First-principles data

At the r²SCAN level, one impact of a neutral 25 eV He atom on structurally reorganized variant of NH2- and NH-bearing amorphous Si3N4 (0 K slab, normal-incidence trajectory whose line lies 1.12 Å from N 4.2 Å under the top and 0.41 Å from Si 5.2 Å under the top, taken at the projectile's force maximum) (remark: not checked against measurements; the pseudopotentials make the closest collision's repulsion too low; one trajectory, not a mean; a learned potential made the glass) shows a potential energy U, with U = 0 for the slab at rest and the projectile infinitely far away of 13.87 eV.